FeCo2Pt4Ni (space group P2/m) (-1% biaxial strain in the (100) plane) was studied in r2SCAN, where its average DOS within approximately ±0.2 eV of the Fermi level equals 0.761 states/eV per atom, its spin polarization near E_F equals -60.29 % and its highest spin moment of any atom equals 3.224 μB.